tetragonal MgSc₂CSb [P4/mmm, tetragonal] / SCAN (remark: doubtful: it includes the strain energy of another functional's geometry) / formation energy -0.7 eV atom⁻¹
tetragonal Ta₂Ti intermetallic [I4/mmm, tetragonal] / PET-OMAD-S (machine-learned potential) / GH 23.02 GPa / modulus of elasticity (Hill average) 65.61 GPa / elastic constant C11 171.9 GPa / elastic constant C12 124.6 GPa / elastic constant C13 137.4 GPa / elastic constant C33 177.2 GPa
orthorhombic sodium indium iodide NaIn₂I₃ [Immm, orthorhombic] / LDA / average volume per atom 35 Å³/atom
monoclinic calcium oxide CaO₂ [C2/c, monoclinic] / r2SCAN+D4 / low-frequency dielectric constant 9
CrPt2Ni2 [C2/m] / PBEsol+SOC (remark: not the ground state) / density of electronic states g(E) within roughly 0.2 eV on either side of the Fermi level 1.475 states/eV per atom / maximum site-projected spin moment 1.807 Bohr magnetons / largest single-atom μ_orb (magnitude) 0.039 Bohr magnetons
CsRbMg2Bi2 [P4mm] / PBEsol / K0 18 GPa
cubic calcium hydride CaH₂ [Fm3̄m, cubic] / TPSS / energy difference ΔE with respect to the Pnma phase 39.58 meV per atom
Ba4Si2Se3S5 [P1] / r2SCAN+D3(BJ)-ATM / average volume per atom 28 Å³/atom